Calculated properties

| compound | system | functional | remark | result |
|---|---|---|---|---|
| α-cristobalite SiO2(101) with 4.9 single silanols per nm² | etch step (*CH2)(*O)2SiF + HCl(g) → (*O)2SiClF + *CH3 (HCl breaking the Si-C back bond; CH2 in place of one of the site's O neighbours), 1.63 nm² cell | rev-vdW-DF2//r2SCAN+rVV10 | r2SCAN+rVV10 missed its lab check on barriers | activation barrier (from the adsorbed state) 2.33 eV; transition-state energy (relative to the separated reactants) 1.89 eV; reverse barrier 1.49 eV |
| 2×1-reconstructed Si(001), otherwise H-terminated | reaction Si2H6(g) → SiH3* + SiH3* (dissociative adsorption) at the two atoms of one dimer (bare Si and bare Si), 2.36 nm² supercell | r2SCAN+rVV10 | this method missed its lab check on barriers | activation barrier (from the adsorbed state) 0.53 eV; transition-state energy (relative to the separated reactants) 0.07 eV; reverse barrier 2.76 eV; overall barrier (largest rise from any state to a later one) 0.53 eV |